DFT results

Compound; Space group; Theory; L* (CIELAB colour); Redness (a*); b* (CIELAB color); Chroma C*
AcRuIrGe2 (actinium ruthenium iridium germanide); I-4m2; DFT-r2SCAN; 72; -2; 2; 3
Ti2CuGe2 (titanium copper germanide); C2/m; DFT-r2SCAN; 75; 0.00; 2; 2
CaAuZnSi2; I-4m2; DFT-r2SCAN; 72; 2; -6; 6
La2AsBr2; P-3m1; r²SCAN+rVV10; 48; -2; -14; 14
HfZnGa; P63/mmc; DFT-r2SCAN; 75; 0.00; 4; 4
intermetallic MgNi2Al3; P4/mmm; DFT-r2SCAN; 79; 0.00; 2; 2
MgIn; Cm; DFT-r2SCAN; 95; 0.00; 0.00; 0.00
LiIrGe (lithium iridium germanide); P4/nmm; DFT-r2SCAN; 76; -4; -4; 5